Task: estimate the rev-vdW-DF2//r²SCAN+rVV10 result for the reaction [C2H3O2]* + HfCl4 → Cl* + [C2H3O2]HfCl3* at a full inhibitor layer of acetic acid (bound by AcOH + OH* → C2H3O2* + H2O; 5.7 per nm²) on wurtzite CoO(0001) with 5.7 bridging OH per nm² (a model of cobalt's native oxide) (1.40 nm² cell) (remark: not checked against measurements; a higher saddle may lie on the way; an unconfirmed saddle; this method nearly closes the oxide's gap).
Answer: transition-state energy relative to the separated reactants 0.08 eV and E_TS − E_IS, with the adsorbed state as initial state (IS) 0.35 eV

Q: What does transition-state theory on CCSD(T)//PBE0-D3(BJ) give for the gas-phase reaction V(NtBu)(NMe2)3 → V(NtBu)H(NMe2)2 + MeN=CH2 (remark: not checked against measurements)?
A: The log10 of the high-pressure-limit rate constant in s⁻¹ at 200 °C is -8.2, the log10 of the high-pressure-limit rate constant in s⁻¹ at 300 °C is -4.5 and the log10 of the high-pressure-limit rate constant in s⁻¹ at 400 °C is -1.9.